{"formula": "SrLa2Si6", "sg": "P6/mmm, hexagonal", "xc": "r2SCAN", "V/N [A^3/atom]": 22.0}
{"formula": "Y2WC2", "sg": "P42/mnm, tetragonal", "xc": "r2SCAN", "reflectance dip wavelength [nm]": 480, "reflectance at the dip [%]": 35}
{"formula": "KOsCl6", "sg": "R-3, rhombohedral", "xc": "r²SCAN+rVV10 shifted to the HSE06 gap", "static refractive index n(0)": 2.20, "high-frequency dielectric constant ε_∞": 4.86, "n(589 nm)": 2.70, "static electronic birefringence": 0.027, "Δn at 589 nm": 0.177, "threshold energy for direct absorption of 1 per micrometer [eV]": 2.22}
{"formula": "Ca2Ag4ZnGa3", "sg": "P-4m2, tetragonal", "xc": "r2SCAN", "mean Bader charge on calcium atoms [e]": 1.43, "mean Bader charge on silver atoms [e]": -0.66, "mean Bader charge on zinc atoms [e]": 0.08, "mean Bader charge on gallium atoms [e]": -0.10}
{"formula": "Sc3Te2S2", "sg": "C2/m, monoclinic", "xc": "r2SCAN", "N(E_F) [per eV per atom]": 0.30}
{"formula": "YZn4", "sg": "I4/mmm, tetragonal", "xc": "r2SCAN", "V/N [A^3/atom]": 17.7}
{"formula": "La5Pd2Ge", "sg": "I4/mcm, tetragonal", "xc": "r2SCAN", "V/N [A^3/atom]": 28.2}
{"formula": "La2BiTe", "sg": "I41/amd", "xc": "r²SCAN+rVV10", "shear modulus μ [GPa]": 30.4, "Young's modulus of elasticity [GPa]": 77.4, "transverse contraction ratio": 0.27, "crystal density [g/cm^3]": 7.28, "bulk modulus [GPa]": 57.0, "universal anisotropy": 2.6}
{"formula": "Li2Cr2TiS6", "sg": "C2/m, monoclinic", "xc": "r²SCAN shifted to the HSE06 gap", "theoretical E_onset − E_g [eV]": 0.15, "threshold energy for direct absorption of 10 per micrometer [eV]": 1.98, "ideal PCE at 0.5 μm absorber thickness (direct transitions only) [%]": 23.7}
{"formula": "VCoRuRh", "sg": "Pmmm, orthorhombic", "xc": "r2SCAN", "V 3d orbital occupancy per atom": 3.8, "V 3d-band center vs. E_F (occupied states) [eV]": -2.42, "Co 3d orbital occupancy per atom": 7.7, "Co 3d-band center vs. E_F (occupied states) [eV]": -2.32, "Ru 4d orbital occupancy per atom": 7.3, "Ru 4d-band center vs. E_F (occupied states) [eV]": -2.94}
{"formula": "CuBO2", "sg": "I-42d", "xc": "HSE06", "theoretical direct band gap [eV]": 3.10, "theoretical E_g^SOC [eV]": 2.86}
{"formula": "CoNi7Cu4", "sg": "P-3m1, trigonal", "xc": "r2SCAN", "plasma energy [eV]": 6.34, "root-mean-square Fermi velocity [×10⁵ m/s]": 4.13, "product of resistivity and mean free path [×10⁻¹⁶ Ω m²]": 6.65, "lowest free-carrier plasma energy [eV]": 5.24, "ω_p,max [eV]": 6.82, "ρλ product along the best axis [×10⁻¹⁶ Ω m²]": 5.42}